* (2×1) phase of H-capped Si(001), neutral Sn atom on Si's site, periodic cell with a 2.36 nm² cross section: r2SCAN+rVV10 (remark: this method missed its lab check) segregation energy from the ninth atomic layer to the top atomic layer (negative if favourable) -0.13 eV, segregation energy from the ninth atomic layer to the second atomic layer (negative if favourable) -0.18 eV, segregation energy from the ninth atomic layer to the third atomic layer (between the dimer rows) (negative if favourable) -0.28 eV, segregation energy from the ninth atomic layer to the third atomic layer (under a dimer row) (negative if favourable) 0.09 eV, segregation energy from the ninth atomic layer to the fourth atomic layer (between the dimer rows) (negative if favourable) -0.21 eV, segregation energy from the ninth atomic layer to the fourth atomic layer (under a dimer row) (negative if favourable) 0.17 eV
* Si(001)-(2×1):H at an in-plane strain of −3.0%, neutral Ge atom on Si's site, 2.22 nm² slab cell: RPBE//r2SCAN+rVV10 (remark: r2SCAN+rVV10 missed its lab check) energy of the atom in the outermost layer relative to the ninth layer 0.05 eV, E_seg(9→2), negative = favourable -0.02 eV, segregation energy from layer 9 to layer 3 (between dimer rows), negative if favorable -0.03 eV, E_seg(9→3), site below a dimer row, negative = favourable 0.02 eV, fourth-layer segregation energy between the dimer rows, referenced to the ninth layer, negative if favourable -0.04 eV, fourth-layer segregation energy under a dimer row, referenced to the ninth layer, negative if favourable 0.04 eV
* clean Si(001)-2×1, strained by −3.0% in its plane, neutral C atom on Si's site, 2.22 nm² cell: rev-vdW-DF2//r2SCAN+rVV10 (remark: r2SCAN+rVV10 missed its lab check) segregation energy from the ninth atomic layer to the top atomic layer (negative if favourable) -0.34 eV, segregation energy from the ninth atomic layer to the second atomic layer (negative if favourable) -0.17 eV, segregation energy from the ninth atomic layer to the third atomic layer (between the dimer rows) (negative if favourable) 0.26 eV, segregation energy from the ninth atomic layer to the fourth atomic layer (between the dimer rows) (negative if favourable) 0.22 eV, segregation energy from the ninth atomic layer to the fourth atomic layer (under a dimer row) (negative if favourable) -0.57 eV, segregation energy from the ninth atomic layer to the sixth atomic layer (negative if favourable) -0.06 eV